Calculated properties

Q: What does hybrid DFT (HSE06) give for Si at the Ga position adjacent to C at the Ga position in alpha-GaN?
A: The binding energy Eb (isolated defects minus complex) for C(Ga)⁺ + Si(Ga)⁺ → (C(Ga)–Si(Ga))²⁺ is -0.04 eV and the binding energy Eb (isolated defects minus complex) for C(Ga)⁺ + Si(Ga)⁺ + e⁻ → (C(Ga)–Si(Ga))⁺ is 0.59 eV.

Q: What does hybrid DFT (HSE06) give for a H interstitial defect adjacent to a Zn vacancy in zinc-blende ZnSe [F4̄3m] (remark: the host may rearrange around v_Zn–H_i(+1); the host may rearrange around v_Zn(+1))?
A: The binding energy Eb (isolated defects minus complex) for p-type limit, EF = Ev is 1.13 eV.

Q: What does hybrid DFT (HSE06) give for a S vacancy adjacent to Cl at the S position in 2H-MoS₂?
A: The binding energy Eb (isolated defects minus complex) for EF = Ev + Eg/2 is 0.50 eV, the binding energy Eb (isolated defects minus complex) for n-type limit, EF = Ec is 0.54 eV and the binding energy Eb (isolated defects minus complex) for neutral defects is 0.67 eV.

Q: What does hybrid DFT (HSE06) give for Zn at the Ga position adjacent to O at the As position in zinc-blende GaAs [F4̄3m] (remark: the host may rearrange around O_As(-1))?
A: The binding energy Eb (isolated defects minus complex) for n-type limit, EF = Ec is 0.03 eV.

Q: What does DFT (r2SCAN) give for S at the O position adjacent to C at the O position in alpha-quartz SiO₂ (remark: C_O–S_O(-2) has rearranged away from the named sites)?
A: The binding energy Eb (isolated defects minus complex) for C(O)²⁻ + S(O)⁰ → (C(O)–S(O))²⁻ is 1.51 eV.

Q: What does hybrid DFT (HSE06) give for a H interstitial defect adjacent to C at the O position in α-Al₂O₃?
A: The binding energy Eb (isolated defects minus complex) for neutral defects is 4.88 eV.

Q: What does hybrid DFT (HSE06) give for a F interstitial defect adjacent to Si at the Zr position in monoclinic ZrO₂ (remark: the host may rearrange around Si_Zr–F_i(0); Si_Zr–F_i can rearrange into a lower defect; the host may rearrange around F_i(0); F_i can rearrange into a lower defect)?
A: The binding energy Eb (isolated defects minus complex) for neutral defects is 0.78 eV.

Q: What does DFT (r2SCAN) give for a Li interstitial defect adjacent to N at the O position in m-HfO₂?
A: The binding energy Eb (isolated defects minus complex) for N(O)²⁺ + Liᵢ⁺ → (N(O)–Liᵢ)³⁺ is -0.45 eV, the binding energy Eb (isolated defects minus complex) for N(O)⁺ + Liᵢ⁺ → (N(O)–Liᵢ)²⁺ is -0.10 eV and the binding energy Eb (isolated defects minus complex) for N(O)⁻ + Liᵢ⁺ → (N(O)–Liᵢ)⁰ is 0.35 eV.